Crystal & System & Method & Remark & Result \\
\hline
Ga₂O₃ in the amorphous state & defects: none & HSE06 on r2SCAN geometries & such values missed their lab check; a learned potential made the glass & ¹⁷O NMR quadrupolar coupling C_Q (mean absolute value, averaged over 8 melt-quench models) 5.29 MHz; mean absolute ¹⁷O quadrupolar coupling constant C_Q (minimum of 8 quenched samples) 5.14 MHz; average absolute oxygen-17 quadrupole coupling constant C_Q (largest of 8 quenched samples) 5.43 MHz; 1σ spread of the average magnitude of the ¹⁷O nuclear quadrupole coupling constant (C_Q) over 8 quenched structures 0.09 MHz; mean size of the quadrupole coupling C_Q of ⁷¹Ga, mean over 8 quenched samples 17.2 MHz; average magnitude of the ⁷¹Ga quadrupole coupling constant C_Q, minimum of 8 quenched samples 16.6 MHz \\
amorphous InGaO_x (In/Ga = 3/1) & 108 O atoms, sample 5, generated by quenching, no defect introduced & HSE06 on r2SCAN geometries & such values missed their lab check; a learned potential made the glass & overall mean magnitude of the ¹⁷O NMR quadrupolar coupling C_Q 3.27 MHz; mean oxygen-17 quadrupolar coupling magnitude C_Q for the 41 atoms with 3 metal nearest neighbours 4.74 MHz; mean oxygen-17 quadrupolar coupling magnitude C_Q for the 66 atoms with 4 metal nearest neighbours 2.38 MHz \\
amorphous GaZnO_x (Ga/Zn = 5/1) & 102 O atoms, sample 3, generated by quenching, no defect introduced & HSE06 on r2SCAN geometries & such values missed their lab check; a learned potential made the glass & overall mean magnitude of the ¹⁷O NMR quadrupolar coupling C_Q 5.05 MHz; mean oxygen-17 quadrupolar coupling magnitude C_Q for the 3 atoms with 2 metal nearest neighbours 5.24 MHz; mean oxygen-17 quadrupolar coupling magnitude C_Q for the 84 atoms with 3 metal nearest neighbours 5.37 MHz; mean oxygen-17 quadrupolar coupling magnitude C_Q for the 15 atoms with 4 metal nearest neighbours 3.20 MHz \\
amorphous In-Ga-Zn oxide (In:Ga:Zn = 4:1:1) & 102 O atoms, defect-free, quenched sample 7 & r²SCAN & such values missed their lab check; a learned potential made the glass & overall mean magnitude of the ¹⁷O NMR quadrupolar coupling C_Q 3.58 MHz; mean oxygen-17 quadrupolar coupling magnitude C_Q for the 45 atoms with 3 metal nearest neighbours 4.75 MHz; mean oxygen-17 quadrupolar coupling magnitude C_Q for the 57 atoms with 4 metal nearest neighbours 2.65 MHz \\